Formula & Functional & Remark & one-step activation enthalpy at 298 K [kJ/mol] \\
\hline
gas-phase reaction GaH2Me → GaH + CH4 & CCSD(T)//PBE0-D3(BJ) & not checked against measurements & 260.6 \\